Calculated properties

Within r2SCAN meta-GGA, Zr4RuRh [#97] is found to have a theoretical density of 7.81 g/cc, an energy relative to the most stable decomposition products of 47 meV per atom, a crystal binding energy relative to isolated atoms of 6.24 eV/atom and a total DOS at the Fermi energy of 0.89 per eV per atom. TmHfNi4 [#216] was studied in r2SCAN meta-GGA, where its theoretical density equals 11.58 g/cc, its energy relative to the most stable decomposition products equals 62 meV per atom and its total DOS at the Fermi energy equals 0.62 per eV per atom. IrPt8 [R-3] (no spin) was studied in r2SCAN meta-GGA, where its theoretical density equals 21.33 g/cc, its crystal binding energy relative to isolated atoms equals 5.81 eV/atom and its total DOS at the Fermi energy equals 1.681 per eV per atom. Ti3B4 [#71] was studied in DFT (PBE), where its theoretical density equals 4.55 g/cc, its energy relative to the most stable decomposition products equals -4 meV per atom, its crystal binding energy relative to isolated atoms equals 6.78 eV/atom and its total DOS at the Fermi energy equals 0.33 per eV per atom. Experiment gives it a density of 4.56 g/cm³ (orthorhombic, theoretical (X-ray) density). Within r2SCAN meta-GGA, Ag2Hg3S4 [#23] is found to have a theoretical density of 6.81 g/cc, an energy relative to the most stable decomposition products of 43 meV per atom and a crystal binding energy relative to isolated atoms of 2.26 eV/atom. Within r2SCAN meta-GGA, CsMn3O6 [#8] is found to have a theoretical density of 4.22 g/cc, an energy relative to the most stable decomposition products of -13 meV per atom and a crystal binding energy relative to isolated atoms of 4.82 eV/atom. Na2CuNiO4 [#10] was studied in r2SCAN+U, where its theoretical density equals 4.63 g/cc. P4O10 (phosphorus(V) oxide) [#217] was studied in r2SCAN+D4, where its theoretical density equals 2.03 g/cc. In the lab, P4O10 (H-form, R3c) shows a density of 2.3 g/cm³. VI2 (vanadium(II) iodide) [#62] was studied in r2SCAN meta-GGA, where its theoretical density equals 5.17 g/cc, its energy relative to the most stable decomposition products equals 43 meV per atom and its crystal binding energy relative to isolated atoms equals 3.22 eV/atom. As measured, VI2 (CdI2 type, P-3m1) has a density of 5 g/cm³ (293 K, pyknometry). As measured, VI2 (P-3m1) has a cohesive energy of 3.4 eV per atom (heats of formation). Within r2SCAN meta-GGA, Co12Zn4C3 [#123] is found to have a theoretical density of 8.31 g/cc, an energy relative to the most stable decomposition products of 122 meV per atom, a crystal binding energy relative to isolated atoms of 4.39 eV/atom and a total DOS at the Fermi energy of 0.49 per eV per atom. Ni3SiAs5 [#10] was studied in r2SCAN meta-GGA, where its theoretical density equals 6.71 g/cc, its crystal binding energy relative to isolated atoms equals 3.90 eV/atom and its total DOS at the Fermi energy equals 0.284 per eV per atom. CsCuTiF7 [#63] was studied in r2SCAN+U, where its theoretical density equals 3.93 g/cc and its energy relative to the most stable decomposition products equals 55 meV per atom.